Calculated properties

We ran rev-vdW-DF2 on the monoclinic Hf₂CN(0 1 0) surface (space group C2/m) (6.5 Å thin film) (remark: doubtful) and found that its mean density of states in a window of roughly ±0.2 eV centred on EF is 0.572 states/eV per atom.
We ran GGA-PBEsol on the monoclinic SrCaN(1 1 0) surface (space group P2/m) (9.5 Å thin film) and found that its mean density of states in a window of roughly ±0.2 eV centred on EF is 0.428 states/eV per atom.
We ran GGA-PBEsol on the orthorhombic MgPb(1 0 0) surface (space group Pmma) (10.7 Å thin film) (remark: doubtful: the k-mesh, or the interpolation on it, may be too coarse) and found that its mean density of states in a window of roughly ±0.2 eV centred on EF is 0.425 states/eV per atom.
We ran DFT-LDA on orthorhombic Ta₂NbC₃ (space group Immm) and found that its mean density of states in a window of roughly ±0.2 eV centred on EF is 0.319 states/eV per atom.
We ran GGA-PBE on the monoclinic ordered Sn₀.₅Ge₀.₅(1 0 0) surface (space group C2/m) (10.7 Å thin film) (remark: doubtful) and found that its mean density of states in a window of roughly ±0.2 eV centred on EF is 0.364 states/eV per atom.
When the monoclinic TiPdSi₂(0 1 0) surface (space group P2₁/m) (3.5 Å thin film) is calculated with GGA-PBE, the mean density of states in a window of roughly ±0.2 eV centred on EF is 0.768 states/eV per atom.
When the orthorhombic ReCoP(0 1 0) surface (space group Pnma) (7.5 Å thin film) is calculated with PW91, the mean density of states in a window of roughly ±0.2 eV centred on EF is 0.886 states/eV per atom.
We ran GGA-PBE on the tetragonal TiRhCoAl(1 1 0) surface (space group P4mm) (6.4 Å thin film) and found that its mean density of states in a window of roughly ±0.2 eV centred on EF is 0.530 states/eV per atom.
When the orthorhombic Ti₃MoCo₂(1 1 0) surface (space group Fmm2) (4.3 Å thin film) is calculated with GGA-PBE, the mean density of states in a window of roughly ±0.2 eV centred on EF is 1.206 states/eV per atom.
We ran PBE+D3(BJ) on a sheet of Hf2S2SeTe (space group Pm) (1 layer) (remark: doubtful) and found that its mean density of states in a window of roughly ±0.2 eV centred on EF is 0.102 states/eV per atom.
When tetragonal Sr-122 (space group I4/mmm) is calculated with GGA-PBE (remark: doubtful), the mean density of states in a window of roughly ±0.2 eV centred on EF is 0.664 states/eV per atom.
We ran GGA-PBEsol on the NiAs-type chromium antimonide(101̄0) surface (13.7 Å thin film) and found that its mean density of states in a window of roughly ±0.2 eV centred on EF is 0.516 states/eV per atom, its spin polarisation near the Fermi level is 36.75 % and its highest spin moment of any atom is 2.978 Bohr magnetons.
We ran PBE+D3(BJ) on CuO (space group P42/mmc) and found that its mean density of states in a window of roughly ±0.2 eV centred on EF is 0.561 states/eV per atom and its mean carrier speed at the Fermi energy is 2.937 10⁵ m/s.
We ran GGA-PBE on the face-centered cubic cobalt(1 1 1) surface (10.2 Å thin film) and found that its mean density of states in a window of roughly ±0.2 eV centred on EF is 1.147 states/eV per atom, its spin polarisation near the Fermi level is -73.58 % and its highest spin moment of any atom is 1.734 Bohr magnetons.
When NiFe (space group C2/m) is calculated with revPBE, the mean density of states in a window of roughly ±0.2 eV centred on EF is 0.931 states/eV per atom, the mean carrier speed at the Fermi energy is 2.763 10⁵ m/s, the spin polarisation near the Fermi level is -65.87 % and the highest spin moment of any atom is 2.633 Bohr magnetons. Experimentally, Fe0.5Ni0.5 (alloy, Fm-3m) has an ordered moment of 2.54 μB (single crystal, for Fe, 300 K, disordered, neutron scattering).
We ran RPBE on orthorhombic ordered Ta₀.₂₅Nb₀.₇₅Ru (space group Cmmm) and found that its mean density of states in a window of roughly ±0.2 eV centred on EF is 0.874 states/eV per atom.